{"compound": "YRu2Ga2B", "space_group": "P4/mmm", "system": "neutral point defect V(Ga), 24-atom simulation cell, with respect to the elemental phases", "method": "r²SCAN+D3(BJ)+SOC", "E_f [eV]": 2.7}
{"compound": "Cd7ZnS7Te", "space_group": "R3m", "system": "neutral point defect V(Cd) (site 6 of 7), 48-atom simulation cell, with respect to the elemental phases", "method": "MACE-MPA-0 (machine-learned potential)", "E_f [eV]": 2.8}